First-principles data

Ba2Pd2Se3S (Pm)
functional: WC
BaPdS2–BaPdSe2 mixing energy (Cmcm endmembers as reference): 4.057 meV atom⁻¹